Within LAK ΔSCF on r2SCAN geometries, an O atom (of a hydroxyl; neighbours Ga at 1.96 Å (which has 5 O), Zn at 2.21 Å (5 O); H at 0.966 Å; 0.97 Å from the defect) at interstitial H (charge -1; as a hydroxyl; nearest metals Ga at 2.4 Å, Zn at 2.6 Å, In at 2.9 Å, Zn at 3.0 Å and Zn at 3.0 Å) in non-crystalline In–Ga–Zn oxide with [In]:[Ga]:[Zn] = 1:3:2 (remark: a learned potential made the glass; metals trap two of the electrons, and in HSE06 such forms are almost never as stable as charge +1; includes a lasting rearrangement of the glass; without the cell's charged background, about 0.2 eV higher per unit of positive charge) is found to have an O 1s core-level binding energy shift relative to the O average in the defect-free film of 0.60 eV.

An O atom (bonded to 1 H at 0.97 Å, 1 Ga at 1.84 Å and 1 In at 2.19 Å; bonded to the added H; 2.3 Å into the amorphous InGa3Zn2O8 from the interface) at C on O's site with added H (charge +4; spin moment 1 μB; 1.0 Å into the amorphous InGa3Zn2O8 from the interface) in a stack of amorphous InGa3Zn2O8 with an amorphous HfO2 overlayer was studied in HSE06 ΔSCF (remark: atoms' shifts narrowly missed their lab check; one small model of the interface; the mean of any spin-split line; includes a wider rearrangement of the stack; atoms move off their sites; a lower structure may be missing), where its O 1s BE shift vs. the same atom without the defect equals 2.30 eV.

Within r2SCAN ΔSCF, an O atom (of a hydroxyl; neighbours In at 2.13 Å (which has 5 O), In at 2.37 Å (5 O), In at 2.45 Å (6 O); H at 0.980 Å; 0.98 Å from the defect) at interstitial H (charge -1; as a hydroxyl; nearest metals In at 2.4 Å, Zn at 2.5 Å, In at 2.5 Å, In at 2.8 Å and In at 2.9 Å) in amorphous In-Ga-Zn oxide (In:Ga:Zn = 4:1:1) (remark: a learned potential made the glass; metals trap two of the electrons, and in HSE06 such forms are almost never as stable as charge +1; includes a lasting rearrangement of the glass; without the cell's charged background, about 0.2 eV higher per unit of positive charge) is found to have an O 1s core-level binding energy shift relative to the O average in the defect-free film of 1.29 eV.

Within r2SCAN ΔSCF, an O atom (neighbours Ga at 1.85 Å (which has 4 O), In at 2.13 Å (5 O), In at 2.14 Å (5 O)) in low-density amorphous InGaZnO4 (4.75 g/cm³) (undefected host, quenched structure no. 1) (remark: not checked against measurements; a learned potential made the glass) is found to have an O 1s core-level binding energy shift relative to the O average in the defect-free film of -0.05 eV.

Sn on Si's site next to interstitial Li in alpha-quartz SiO2 (P3221) (charge +1, atom: O with 1 Si at 1.63 Å, 1 Li at 1.96 Å and 1 Sn at 1.96 Å, 2.0 Å from the defect) was studied in r2SCAN ΔSCF (remark: such values missed their lab check), where its O 1s core-level shift relative to the perfect crystal equals 0.74 eV, its initial-state component of the oxygen 1s XPS chemical shift, referenced to the defect-free host equals 1.34 eV and its final-state relaxation contribution to the O 1s BE shift from the perfect-lattice value equals -0.60 eV.

An O atom (bonded to H and C, and to 2 Hf of the surface; donating an H bond to O) of intact adsorbed EtOH on clean (001)-oriented monoclinic HfO2 surface (adsorption density 0.95 nm⁻²) was studied in PBEsol ΔSCF on r2SCAN+rVV10 geometries (remark: not checked against measurements; the surface is metastable, as it has a lower form; at best metastable, as a reacted form is lower), where its core-level O 1s binding-energy shift (relative to O bonded to H and C in gaseous EtOH) equals 0.53 eV.

An O vacancy defect in c-In2O3 (charge 0, atom: O with 4 In at 2.12 to 2.25 Å, 2.7 Å from the defect) was studied in PBEsol ΔSCF on r2SCAN geometries (remark: such values missed their lab check; this charge is never the stable one in HSE06; less sure, as charge may have moved towards the hole), where its O 1s core-level shift relative to the perfect crystal equals 0.20 eV.

Within HSE06 ΔSCF on r2SCAN geometries, an O atom (neighbours Ga at 1.82 Å (which has 4 O), In at 2.18 Å (6 O), In at 2.21 Å (6 O); 2.76 Å from the defect) at an O vacancy (charge 0; the missing O was bonded to 2 In and 1 Zn; nearest metals In at 1.4 Å, In at 2.1 Å, Zn at 2.2 Å, In at 3.2 Å and Zn at 3.3 Å) in non-crystalline In–Ga–Zn oxide with [In]:[Ga]:[Zn] = 5:1:3 (remark: not checked against measurements; a learned potential made the glass) is found to have an O 1s core-level binding energy shift relative to the O average in the defect-free film of 0.21 eV.

An O atom (bonded to C, and to Si of the surface; one of 2 alike) of intact adsorbed CO2 on bare CoSi2(111) slab whose topmost trilayer is Si–Co–Si (adsorption density 0.91 nm⁻²) was studied in RPBE ΔSCF on r2SCAN+rVV10 geometries (remark: not checked against measurements), where its BE(O 1s) + Φ(adsorbate-free surface) − BE(O 1s, O bonded to C in CO2 gas) equals -4.60 eV.

An O atom (neighbours Zn at 1.89 Å (which has 4 O), Zn at 1.92 Å (4 O), Zn at 1.96 Å (4 O), Zn at 2.04 Å (5 O); 3.36 Å from the defect) at an O vacancy (charge +2; the missing O was bonded to 4 Zn; nearest metals Zn at 1.7 Å, Zn at 2.1 Å, Zn at 2.9 Å, Zn at 2.9 Å and Zn at 3.0 Å) in amorphous In-Zn oxide (In:Zn = 1:5) was studied in LAK ΔSCF on r2SCAN geometries (remark: not checked against measurements; a learned potential made the glass; without the cell's charged background, about 0.2 eV higher per unit of positive charge), where its O 1s core-level binding energy shift relative to the O average in the defect-free film equals -0.46 eV.

Within r2SCAN ΔSCF, an O atom (bonded to 1 Ti at 2.02 Å and 2 Hf at 2.02 to 2.09 Å; 2.7 Å from the defect's centre; 2.0 Å into the monoclinic HfO2(010) from the electrode's outer plane) at C on O's site (2.2 Å into the monoclinic HfO2(010) from the electrode's outer plane) in a stack of monoclinic HfO2(010) between TiN(001) electrodes (remark: atoms' shifts narrowly missed their lab check; one small model of the interface; the stack has a lower, rebuilt form; includes a wider rearrangement of the stack) is found to have an O 1s BE shift vs. the same atom without the defect of -1.18 eV.

Within PBEsol ΔSCF on r2SCAN geometries, substitutional Si on the Ga site neighboring a native O interstitial in β-Ga2O3 (charge -1, on the Ga site with 4 O at 1.84 to 1.87 Å, atom: O with 1 Si at 1.70 Å, 2 Ga at 1.90 to 2.02 Å and 1 O at 2.22 Å, part of the defect) (remark: such values missed their lab check) is found to have an O 1s BE shift referenced to the mean over O sites in the pristine host of -1.76 eV.

Within LAK ΔSCF on r2SCAN geometries, an O atom (bonded to 3 Hf at 1.99 to 2.12 Å; 3.0 Å from the defect's centre; 4.3 Å into the monoclinic HfO2(001) from the electrode's outer plane) at Al on Hf's site (2.8 Å into the monoclinic HfO2(001) from the electrode's outer plane) in a stack of Ti3AlC–monoclinic HfO2–Ti3AlC junction with all three layers (001)-oriented (remark: atoms' shifts narrowly missed their lab check; one small model of the interface; the stack's own moments are left out; the shift's zero is unsure by a few tenths of an eV) is found to have an O 1s binding energy minus its mean over atoms 3 to 5.5 Å from the metal in monoclinic HfO2(001) without the defect of -0.48 eV.

Within r2SCAN ΔSCF, substitutional Cl on the O site neighboring a H interstitial defect in α-Al2O3 (R-3c, rhombohedral) (charge 0, atom: O with 3 Al at 1.83 to 1.92 Å, 2.7 Å from the defect) (remark: such values missed their lab check) is found to have an O 1s core-level shift relative to the perfect crystal of -0.53 eV, an initial-state component of the oxygen 1s XPS chemical shift, referenced to the defect-free host of -0.37 eV and a final-state relaxation contribution to the O 1s BE shift from the perfect-lattice value of -0.16 eV.

Within r2SCAN ΔSCF on HSE06 geometries, an O atom (bonded to 1 Si at 1.65 Å and 2 In at 2.14 to 2.17 Å; 0.4 Å into the amorphous SiO2 from the interface) in a stack of amorphous SiO2 on an amorphous InGaZnO4 substrate (structural model 2) (remark: atoms' shifts narrowly missed their lab check; one small model of the interface; includes this model's interface dipole) is found to have a core-level shift (CLS) of O 1s from its mean binding energy at interior sites of the amorphous InGaZnO4 of 1.60 eV.

Substitutional Br on the O site in ZnO (charge +1, atom: O with 4 Zn at 1.93 to 1.98 Å, 3.3 Å from the defect) was studied in r2SCAN ΔSCF (remark: such values missed their lab check), where its O 1s core-level shift relative to the perfect crystal equals 0.48 eV, its initial-state component of the oxygen 1s XPS chemical shift, referenced to the defect-free host equals 0.49 eV and its final-state relaxation contribution to the O 1s BE shift from the perfect-lattice value equals -0.01 eV.